Computed values

When the dissociation of adsorbed HBr into adsorbed Br and H on Si-terminated Mo5Si3(110) is calculated with rev-vdW-DF2 (remark: this method missed its lab check; no saddle was found on the path), the energy of the proposed path's top above the adsorbed reactant is 0.00 eV and the energy of the proposed path's top relative to the gas-phase reactant is -0.31 eV.
When the reaction Co(cyclo[CCHCHCHCH])* → Co* + cyclo[CCHCHCHCH]* on Co/Si-terminated CoSi(100) is calculated with optB88-vdW//rev-vdW-DF2 (remark: the same calculation in rev-vdW-DF2 missed its lab check; no saddle was found on the path), the energy of the proposed path's top above the adsorbed reactant is 1.92 eV.